Computed values

According to r²SCAN, an O vacancy holding one H (charge -1; with two electrons trapped on metals) in a-In–Ga–Zn–O with cation ratio In:Ga:Zn = 3:1:2 (remark: not checked against measurements; a learned potential made the glass; with the core hole its sign may differ; most sites may ionize in a larger cell; some sites aren't minima in HSE06; some sites include a lasting rearrangement of the glass; most sites are probably less stable than at charge +1) has an O 1s initial-state core-level shift, 1σ across 22 sites, per-site mean over O within 4 Å of the defect, relative to the same atoms without the defect of 0.08 eV.